Calculated properties

We ran PBE on Dy<sub>3</sub>Cr<sub>6</sub>Zn<sub>2</sub> (I-42m) and found that its V/N is 18.4 A^3/atom.

When PbCaTi<sub>2</sub>O<sub>6</sub> (P4/mmm) is calculated with HSE06, the computed electronic band gap is 3.29 eV.